HCl adsorption complex on clean Ni(111), coverage 1.20 per nm², intact; r2SCAN+rVV10 (remark: at best metastable, as a reacted form is lower in r2SCAN+rVV10); energy cost of deforming the surface to its adsorbed geometry: 0.04 eV; adsorbate distortion energy: 0.00 eV; adsorbate-surface interaction energy relative to the deformed fragments: -0.36 eV; nonlocal dispersion contribution to the adsorption energy: -0.17 eV; ΔZPE_ads: 0.02 eV; highest-frequency harmonic mode of the adsorbate: 2775 cm^-1
pristine p(2×2)-reconstructed Si(100) with buckled dimers, C atom (bonded to 3 H and N; one of 3 alike) of intact adsorbed NMe3, coverage 0.85 per nm²; HSE06 ΔSCF on r2SCAN+rVV10 geometries (remark: not checked against measurements); core-level C 1s binding-energy shift (relative to C bonded to 3 H and N in gaseous NMe3): -0.04 eV
H2S on clean ZrN(100), coverage 0.73 per nm², intact; r2SCAN+rVV10 (remark: the program warned about an electronic state; at best metastable, as a reacted form is lower in r2SCAN+rVV10); shortest bond length between an S atom of the adsorbate and an Zr atom of the surface: 2.84 angstrom; maximum adsorption-induced S–H bond length change: 0.011 angstrom
the gas-phase ion-pair formation e⁻ + MoOCl(OEt) → MoO(OEt)⁺ + Cl⁻ + e⁻; PBE0-D3(BJ)//ωB97X-D3(BJ) (remark: not checked against measurements); thermodynamic threshold energy at 0 K: 8.39 eV
perovskite-structured LaLuO3, stress-free, space group Pnma; r2SCAN+rVV10 (remark: not checked against measurements; 4f levels left out); relative contribution of O orbitals to the VB edge: 0.87; relative contribution of Lu orbitals to the VB edge: 0.07; relative contribution of La orbitals to the VB edge: 0.05; fractional contribution of lanthanum to the conduction band edge: 0.70; fractional contribution of lutetium to the conduction band edge: 0.27
TiN(111), with a full layer of F in the places of the next N, Mo(CO)6 adsorbed, 0.93 nm² cell; r2SCAN+rVV10 (remark: not checked against measurements); molecular ΔE_ads (negative for binding): -0.43 eV
gas-phase reaction Se(NEtMe)2 → Se(NHMe)(NEtMe) + C2H4; ωB97M-V//PBE0-D3(BJ) (remark: not checked against measurements); enthalpy of activation at 298 K (one step): 273.2 kJ mol⁻¹; Gibbs activation energy of the one-step reaction at 298 K and 1 bar: 275 kJ mol⁻¹; Gibbs activation energy of the one-step reaction at 500 K and 1 bar: 275 kJ mol⁻¹; Gibbs activation energy of the one-step reaction at 700 K and 1 bar: 275 kJ mol⁻¹
a-HfO2 with a surface OH coverage of 6.7 per nm², inhibitor layer of (dimethylamino)trimethylsilane (bound by SiMe3(NMe2) + H* → SiC3H9* + C2H7N), 1.19 nm² cell; optB88-vdW//r2SCAN+rVV10 (remark: r2SCAN+rVV10 missed its lab check on layers' densities and losses; one patch of a glass that a learned potential made; sensitive to the site); saturation uptake per unit area, until sites run out or further molecules gain over 0.5 eV less than the first: 3.3 molecules per nm²
Mo (space group Im-3m), Si on Mo's site next to a vacancy of Mo, in the lowest form on its migration path; RPBE (remark: a rival form or path lies close; the same calculation in PBEsol missed its lab check); relaxation volume: -8.9 Å³
amorphous InGaZnO_x (In/Ga/Zn molar ratio 2/1/1), In atom (bonded to 5 O; 3.79 Å from the defect) at interstitial H (charge -1; as a hydroxyl; nearest metals Ga at 2.4 Å, In at 2.7 Å, In at 2.7 Å, In at 2.8 Å and In at 2.8 Å); r2SCAN meta-GGA (remark: such values missed their lab check, which had only other elements; a learned potential made the glass; metals trap two of the electrons, and in HSE06 such forms are almost never as stable as charge +1); ¹¹⁵In NQCC (C_Q): 251 MHz; quadrupolar asymmetry parameter ηQ: 0.34
cyclo[CH(SiCl)CHCHCHCH](ads) → C5H5(ads) + SiCl(ads) over Co/Si-terminated CoSi (100); harmonic transition-state theory on optB88-vdW//rev-vdW-DF2 (remark: the same calculation in rev-vdW-DF2 missed its lab check on barriers); log10 of the forward rate constant in s⁻¹ at 200 °C: 5.6; log10 of the forward rate constant in s⁻¹ at 300 °C: 6.9; log10 of the forward rate constant in s⁻¹ at 400 °C: 7.9; log10 kb (s⁻¹ per site, unit coverages) at 300 °C: 8.2
the third transition state in the aqueous cleavage of the Si-N bond of Si(NH2)F2-NHSiH3 (a cluster model of silicon nitride) by F⁻, 3 further explicit waters, etchant at 1 mol/L, associative path; at this point: 2 H transfers; B3LYP-D4/C-PCM; Si(central)–N(leaving) bond length: 1.731 angstrom; unsigned wavenumber of the imaginary mode: 694 cm^-1